Computed values

Within r²SCAN+rVV10, a 3-atom Pd cluster on TiN(111), with a full layer of F in the places of the next N (remark: an idealized termination; this method missed its lab check; reactions weren't searched for, so a lower one may exist) is found to have an energy of a form that breaks surface bonds, relative to the lowest intact form of -1.26 eV.